Simulation summary

| Crystal | System | Theory | Remark | Result |
|---|---|---|---|---|
| a free-standing (111) film of 5 cation layers cut from polar orthorhombic (Pca21) ZrO2 | polar axis c, at +3% biaxial strain, with 1 × (OH⁻ added on the positive face and H⁺ added on the negative face) per 49 Å² cell | r2SCAN+rVV10 | not checked against measurements | distance between cation planes 1 and 2, counting from the positively polarised side 2.883 Å; distance between cation planes 2 and 3, counting from the positively polarised side 2.889 Å; distance between cation planes 3 and 4, counting from the positively polarised side 2.893 Å; distance between cation planes 4 and 5, counting from the positively polarised side 2.880 Å |
| isolated slab with 8 metal-atom layers built from bulk P21/c HfO2 in the (110) orientation | clean slab | r2SCAN+rVV10 | not checked against measurements | cation sublattice layer spacing L1–L2 (L1 at the surface, both faces averaged) 1.256 Å; cation sublattice layer spacing L2–L3 (L1 at the surface, both faces averaged) 2.255 Å; cation sublattice layer spacing L3–L4 (L1 at the surface, both faces averaged) 1.426 Å; cation sublattice layer spacing L4–L5 (L1 at the surface, both faces averaged) 2.163 Å |
| a free-standing (110) film of 6 cation layers cut from tetragonal (P42/nmc) Hf0.5Zr0.5O2 | indexed on a 3.6 × 3.6 × 5.2 Å cell, Hf and Zr in alternate planes, at -3% biaxial strain, bare | r2SCAN+rVV10 | not checked against measurements; it may have no barrier to the lower form; only metastable | cation sublattice layer spacing L1–L2 (L1 at the surface, both faces averaged) 2.643 Å; cation sublattice layer spacing L2–L3 (L1 at the surface, both faces averaged) 2.590 Å; cation sublattice layer spacing L3–L4 (L1 at the surface, both faces averaged) 2.576 Å |